optB88-vdW gives trigonal Al3Rh2 [P-3m1] an E_f of -0.9 eV atom⁻¹.
WC gives cubic FeNi7 [Fm-3m] (remark: doubtful: it includes the strain energy of another functional's geometry) an E_f of 0.0 eV atom⁻¹.
vdW-DF3-opt2 gives orthorhombic Zr5Nb3Pd2 [Amm2] an E_f of -0.1 eV atom⁻¹.
PBEsol+D3 predicts that triclinic In2SnS5 [P1] (remark: doubtful: it includes the strain energy of another functional's geometry) has an E_f of -0.5 eV atom⁻¹.